Calculated properties

Formula	System	Theory	Result
MnCl2(OH)(H2O)2⁻ (aq)	trigonal bipyramidal, sextet	B3LYP-D4/C-PCM with 12 explicit outer waters	average bond distance r(Mn–Cl) 2.471 Å; average Mn–O(hydroxide) bond length 2.055 Å; average Mn–O_w bond distance 2.282 Å; number of hydrogen bonds accepted from the solute by outer-shell water molecules 5; n_HB accepted from outer-shell waters 9
MnCl(H2O)5²⁺ (aq)	octahedral geometry, quintet state	B3LYP-D4/C-PCM with 12 explicit outer waters	average bond distance r(Mn–Cl) 2.266 Å; average Mn–O_w bond distance 2.083 Å; number of hydrogen bonds accepted from the solute by outer-shell water molecules 9; n_HB accepted from outer-shell waters 2